First-principles data

* Sr2(CN2)Cl2 (space group C2/m), La on Sr's site: r²SCAN with HSE06 band edges zero phonon line (hole capture at charge -1) 4.28 eV, relaxation energy (hole capture at charge -1) 1.23 eV, mean phonon energy (hole capture at charge -1) 85 meV, lower bound on the Huang Rhys factor (hole capture at charge -1) 14.5, classical barrier to nonradiative capture (hole capture at charge -1) 1.88 eV, emission peak if radiative (hole capture at charge -1) 3.05 eV